r2SCAN meta-GGA gives an In atom (bonded to 6 O; 3.38 Å from the defect) at an O vacancy (charge +2; the missing O was bonded to 2 In and 1 Zn; nearest metals In at 2.1 Å, Zn at 2.2 Å, In at 2.6 Å, In at 3.3 Å and In at 3.4 Å) in amorphous In-Ga-Zn oxide (In:Ga:Zn = 10:1:1) (remark: such values missed their lab check, which had only other elements; a learned potential made the glass) a C_Q (e²qQ/h) of ¹¹⁵In of -272 MHz and an asymmetry parameter of the nuclear quadrupole interaction of 0.67. HSE06 on r2SCAN geometries predicts that an In atom (bonded to 5 O at 2.04 to 2.37 Å) in a-InGaZnO₄ cooled at a rate of 3 × 10¹² K/s (defect-free, quenched sample 1) (remark: such values missed their lab check, which had only other elements; a learned potential made the glass) has a C_Q (e²qQ/h) of ¹¹⁵In of -341 MHz. LAK on r2SCAN geometries gives an In atom (bonded to 6 O at 2.06 to 2.58 Å) in amorphous In-Ga-Zn-O (In:Ga:Zn = 4:1:1) (defect-free, quenched sample 3) (remark: such values missed their lab check, which had only other elements; a learned potential made the glass) a C_Q (e²qQ/h) of ¹¹⁵In of 244 MHz. r2SCAN meta-GGA gives an In atom (bonded to 5 O; 3.65 Å from the defect) at an O vacancy holding one H (charge +1; as H on metal; the missing O was bonded to 3 In; nearest metals In at 2.3 Å, In at 2.7 Å, In at 2.8 Å, In at 2.8 Å and In at 3.6 Å) in non-crystalline In₂O₃ (remark: such values missed their lab check, which had only other elements; a learned potential made the glass) a C_Q (e²qQ/h) of ¹¹⁵In of 184 MHz and an asymmetry parameter of the nuclear quadrupole interaction of 0.81. LAK on r2SCAN geometries predicts that an In atom (bonded to 6 O at 2.11 to 2.33 Å) in amorphous In-Ga-Zn-O (In:Ga:Zn = 3:1:2) (defect-free, quenched sample 7) (remark: such values missed their lab check, which had only other elements; a learned potential made the glass) has a C_Q (e²qQ/h) of ¹¹⁵In of -65 MHz. HSE06 on r2SCAN geometries predicts that an In atom (bonded to 5 O; 2.52 Å from the defect) at an O vacancy holding one H (charge -1; as H on metal; the missing O was bonded to 1 In, 1 Ga and 2 Zn; nearest metals Ga at 1.5 Å, In at 1.9 Å, Zn at 2.2 Å, In at 3.0 Å and In at 3.6 Å) in amorphous In-Ga-Zn-O (In:Ga:Zn = 2:1:2) (remark: such values missed their lab check, which had only other elements; a learned potential made the glass; metals trap two of the electrons, and in HSE06 such forms are almost never as stable as charge +1; the sign means little, as η is near 1) has a C_Q (e²qQ/h) of ¹¹⁵In of -350 MHz. HSE06 on r2SCAN geometries gives an In atom (bonded to 6 O; 2.99 Å from the defect) at an O vacancy holding two H (charge 0; as two H on metals; the missing O was bonded to 3 In; nearest metals In at 1.9 Å, In at 2.1 Å, In at 2.1 Å, In at 3.7 Å and In at 3.7 Å) in amorphous ternary oxide containing indium and gallium in a mole ratio of 3 to 1 (remark: such values missed their lab check, which had only other elements; a learned potential made the glass) a C_Q (e²qQ/h) of ¹¹⁵In of 193 MHz. LAK on r2SCAN geometries gives an In atom (bonded to 5 O; 2.90 Å from the defect) at interstitial H (charge +1; as a hydroxyl; nearest metals In at 2.6 Å, In at 2.7 Å, Zn at 2.9 Å, In at 2.9 Å and In at 3.1 Å) in amorphous In-Ga-Zn oxide (In:Ga:Zn = 3:1:1) (remark: such values missed their lab check, which had only other elements; a learned potential made the glass; the sign means little, as η is near 1) a C_Q (e²qQ/h) of ¹¹⁵In of 71 MHz. HSE06 on r2SCAN geometries predicts that an In atom (bonded to 6 O at 2.10 to 2.31 Å) in amorphous In-Ga-Zn oxide (In:Ga:Zn = 2:1:1) (defect-free, quenched sample 6) (remark: such values missed their lab check, which had only other elements; a learned potential made the glass) has a C_Q (e²qQ/h) of ¹¹⁵In of 143 MHz. HSE06 on r2SCAN geometries gives an In atom (bonded to 4 O; 1.82 Å from the defect) at an O vacancy holding one H (charge -1; as H on metal; the missing O was bonded to 3 In and 1 Ga; nearest metals Ga at 1.7 Å, In at 1.8 Å, In at 2.5 Å, Ga at 3.6 Å and Ga at 3.7 Å) in amorphous ternary oxide containing indium and gallium in a mole ratio of 1 to 1 (remark: such values missed their lab check, which had only other elements; a learned potential made the glass; metals trap two of the electrons, and in HSE06 such forms are almost never as stable as charge +1) a C_Q (e²qQ/h) of ¹¹⁵In of 315 MHz.